{"formula": "α-phase Al2O3(0001) surface after hydroxylation, with an areal density of bridging OH of 15.3 nm⁻²", "case": "reaction O-H* + VO(OiPr)3 → O-VO(OiPr)2* + iPrOH (first ligand exchange), 1.37 nm² surface cell", "xc": "transition-state theory on HSE06-D3(BJ)//r²SCAN+rVV10", "remark": "r2SCAN+rVV10 missed its lab check on barriers", "common logarithm of the rate constant in s⁻¹ for the adsorbed reactant to cross the barrier at 100 °C": -2.0, "common logarithm of the rate constant in s⁻¹ for the adsorbed reactant to cross the barrier at 200 °C": 1.0, "common logarithm of the rate constant in s⁻¹ for the adsorbed reactant to cross the barrier at 300 °C": 2.9, "common logarithm of the rate constant in s⁻¹ for the adsorbed reactant to cross the barrier at 400 °C": 4.3}
{"formula": "lone Se atom on unsupported graphene having a 21.8° tilt boundary of pentagon-heptagon defects", "xc": "HSE06-D3(BJ) on r²SCAN+rVV10 geometries", "remark": "r2SCAN+rVV10 missed the one such barrier measured; bonds of the sheet break open; the atom probably desorbs more easily than it passes; partly strain, at r2SCAN+rVV10's lattice constant", "activation barrier for migration from the landing site through the 2D layer [eV]": 7.25}
{"formula": "hexagonal titanium diboride", "sg": "P6/mmm", "case": "vacancy-assisted lanthanum migration, Ti sublattice, paired with V_Ti, rich limits at the elemental references or the onset of spontaneous vacancy formation, other compounds not considered", "xc": "PBEsol on r²SCAN geometries", "remark": "the same calculation in r2SCAN missed its lab check; may not be converged with the cell's size; diffusion in real samples may be far faster", "diffusion activation energy at the equilibrium vacancy concentration under Ti-rich conditions [eV]": 11.19, "diffusion activation energy at the equilibrium vacancy concentration under B-rich conditions [eV]": 7.80}
{"formula": "amorphous In-Ga oxide (In:Ga = 1:1)", "case": "O atom (bonded to 3 Ga; 3.37 Å from the defect) at an O vacancy (charge +2; the missing O was bonded to 1 In and 2 Ga; nearest metals In at 2.4 Å, Ga at 2.9 Å, In at 3.3 Å, Ga at 3.4 Å and Ga at 3.5 Å)", "xc": "r²SCAN", "remark": "not checked against measurements; a learned potential made the glass; includes a lasting rearrangement of the glass; without the cell's charged background, about 0.2 eV higher per unit of positive charge; with the core hole its sign may differ", "initial-state ΔBE(O 1s) vs. the O mean in the defect-free film [eV]": 0.35, "O 1s binding energy shift without final-state effects, relative to the same atom in the absence of the defect [eV]": -0.04}
{"formula": "hydroxylated monoclinic HfO2 (001) facet with 7.6 μ-OH groups per nm²", "case": "N atom (in C11H24HfN3; bonded to H, 2 C and Hf; donating an H bond to O) of reacted HfCp(NMe2)3 (turned into C11H24HfN3 (with H from the slab, on Hf and O)), surface coverage 0.95 nm⁻²", "xc": "PBEsol ΔSCF on r²SCAN+rVV10 geometries", "remark": "its lab check passed, but had no case like this; other products may be lower", "N 1s binding energy (referenced to the vacuum level of the adsorbate-free surface, calibrated to one measured line) [eV]": 404.96}
{"formula": "clean Co(0001) surface", "case": "adsorbed product of the step GeH4 → GeH3* + H*, surface coverage 1.19 nm⁻²", "xc": "r²SCAN on r²SCAN+rVV10 geometries", "remark": "the product may have lower forms", "work function of the adsorbate-covered surface [eV]": 4.47}
{"formula": "In-Ga-Zn oxide (amorphous, 1:3:6 metal atomic ratio)", "case": "O atom (bonded to 2 Ga and 2 Zn; 3.73 Å from the defect) at an O vacancy (charge 0; the missing O was bonded to 1 In, 1 Ga and 2 Zn; nearest metals Zn at 1.6 Å, Zn at 1.7 Å, In at 2.2 Å, Ga at 2.4 Å and Zn at 2.8 Å)", "xc": "LAK on r²SCAN geometries", "remark": "such values missed their lab check; a learned potential made the glass", "C_Q (e²qQ/h) of ¹⁷O [MHz]": 4.23}
{"formula": "pristine β-Si3N4(0001)", "case": "etch step PF3(g) → F (on 1 Si) + PF2 (on 1 N and 1 Si) (PF3 breaking its P-F bond), 1.50 nm² surface cell", "xc": "r²SCAN+rVV10", "remark": "the saddle covers only a later part of the step; the surface is metastable, as it has a lower form", "fluorine–phosphorus separation in the transition state for the bond that breaks [angstrom]": 1.64}